Calculated properties

In5GaN4As2 (P1), Ge substituting for As (next to 1 Ga and 3 In), 1 in 4 / HSE12 / average DOS within approximately ±0.4 eV of the Fermi level 0.038 states/eV per atom
LaAuAl5Ga (P4mm) / PBEsol / average DOS within approximately ±0.4 eV of the Fermi level 0.291 states/eV per atom / E_mix (ref. LaAuGa6 and LaAuAl6, both P4/mmm) -43.71 meV per atom
HfTiIr4Ga2 (Cmmm, orthorhombic) / WC / average DOS within approximately ±0.4 eV of the Fermi level 0.261 states/eV per atom
Pd2Au3Cu (C2/m, monoclinic), Cd at the Pd position (Cd_Pd) (site 1 of 3), substitution level 1/12 / r2SCAN / average DOS within approximately ±0.4 eV of the Fermi level 0.352 states/eV per atom
ZrRu6P4 (P-6m2), neutral P-on-Ru antisite (4-fold site), 33-atom cell / PBEsol / average DOS within approximately ±0.4 eV of the Fermi level 0.427 states/eV per atom
La6YS8 (I4/mmm, tetragonal), neutral S-site vacancy (V_S) (6-fold site), supercell of 30 atoms / TM / average DOS within approximately ±0.4 eV of the Fermi level 0.451 states/eV per atom
NbW3S6Se2 (Imm2, orthorhombic), Bi at the Se position (Bi_Se), substitution level 1/4 / rVV10 / average DOS within approximately ±0.4 eV of the Fermi level 0.391 states/eV per atom
tetragonal Mo5Si3 (I4/mcm, tetragonal), vanadium at the Mo position (6-fold site), dopant: V, 5% / r2SCAN / average DOS within approximately ±0.4 eV of the Fermi level 0.609 states/eV per atom
Nb4Mn5Al (P4/mmm, tetragonal) / PBEsol / average DOS within approximately ±0.4 eV of the Fermi level 0.822 states/eV per atom / DOS spin polarization near EF -27.99 % / largest on-site spin moment 0.637 μB
Ru5PdGa6 (Immm, orthorhombic) / HSE06 / average DOS within approximately ±0.4 eV of the Fermi level 0.332 states/eV per atom
AgBiSb2Te4 (I4/mmm, tetragonal) / r2SCAN / average DOS within approximately ±0.4 eV of the Fermi level 0.463 states/eV per atom
L12 Pt3Sn, Ru at the Sn position (Ru_Sn), substitution level 1/8 / HSE06 / average DOS within approximately ±0.4 eV of the Fermi level 0.308 states/eV per atom / DOS spin polarization near EF -15.34 % / largest on-site spin moment 3.096 μB
UNi4Al (F-43m, cubic), neutral Ni antisite on the Al site (Ni_Al), supercell of 24 atoms / HSE06 / average DOS within approximately ±0.4 eV of the Fermi level 0.675 states/eV per atom
CaSn2Bi2 (Cmcm, orthorhombic) / PBEsol / average DOS within approximately ±0.4 eV of the Fermi level 0.460 states/eV per atom
PdTe5 (P2/m, monoclinic) / HSEsol / average DOS within approximately ±0.4 eV of the Fermi level 0.319 states/eV per atom
Cu3Au-type PtCu3, neutral interstitial O (O_i), supercell of 32 atoms / PBEsol / average DOS within approximately ±0.4 eV of the Fermi level 0.444 states/eV per atom
K2NaPb2Cl8 (P-1, triclinic) / r2SCAN / average DOS within approximately ±0.4 eV of the Fermi level 0.271 states/eV per atom / E_mix (ref. K3Pb2Cl8 and Na3Pb2Cl8, both P-1) -2.039 meV per atom
Ca3Ni7Si2 (R-3m, rhombohedral) / LAK / average DOS within approximately ±0.4 eV of the Fermi level 0.521 states/eV per atom
MgBi2 (C2/m, monoclinic), neutral Bi antisite on the Mg site (Bi_Mg), supercell of 36 atoms / PBEsol / average DOS within approximately ±0.4 eV of the Fermi level 0.474 states/eV per atom
Sn4GeSi7 (Cm, monoclinic), neutral Si-site vacancy (V_Si) (site 2 of 7), supercell of 36 atoms / vdW-DF-cx / average DOS within approximately ±0.4 eV of the Fermi level 0.175 states/eV per atom
IrB3 (P63/mmc), Al substituting for B (6-fold site), 1 in 54 / r²SCAN+D3(BJ) / average DOS within approximately ±0.4 eV of the Fermi level 0.384 states/eV per atom
4Hc-TaSe2, I at the Se position (I_Se) (site 2 of 4), substitution level 1/24 / rev-vdW-DF2 / average DOS within approximately ±0.4 eV of the Fermi level 0.652 states/eV per atom
Au (Fm-3m), Nb substituting for Au, 1 in 27 / rev-vdW-DF2 / average DOS within approximately ±0.4 eV of the Fermi level 0.493 states/eV per atom
BaMgAg (Pnma, orthorhombic), Li at the Mg position (Li_Mg), substitution level 1/8 / WC / average DOS within approximately ±0.4 eV of the Fermi level 0.675 states/eV per atom
CaRuBi2O8 (P2/m, monoclinic) / r2SCAN / average DOS within approximately ±0.4 eV of the Fermi level 0.436 states/eV per atom
Zr3Ta2Ti3Si8 (Pm, monoclinic), neutral Ta-site vacancy (V_Ta) (site 2 of 2), supercell of 32 atoms / HSE06 / average DOS within approximately ±0.4 eV of the Fermi level 0.313 states/eV per atom
Zr6AuSn2 (P31m, trigonal), neutral Au antisite on the Sn site (Au_Sn), supercell of 27 atoms / HSE06 / average DOS within approximately ±0.4 eV of the Fermi level 0.792 states/eV per atom
V6CrGe (Pm-3, cubic), neutral Cr-site vacancy (v_Cr), supercell of 32 atoms / AM05 / average DOS within approximately ±0.4 eV of the Fermi level 1.036 states/eV per atom
Zr8Al4CN3 (P-3m1, trigonal), Si at the Al position (Si_Al) (site 2 of 2), substitution level 1/12 / HSE06 / average DOS within approximately ±0.4 eV of the Fermi level 0.301 states/eV per atom
TiGa6 (P63/mmc, hexagonal) / HSE06 / average DOS within approximately ±0.4 eV of the Fermi level 0.332 states/eV per atom
Ti3Mn8Ga (P3m1, trigonal) / r²SCAN+rVV10 / average DOS within approximately ±0.4 eV of the Fermi level 1.036 states/eV per atom
MgPt2Ga (P63/mmc, hexagonal), neutral Mg antisite on the Ga site (Mg_Ga), supercell of 32 atoms / r2SCAN / average DOS within approximately ±0.4 eV of the Fermi level 0.368 states/eV per atom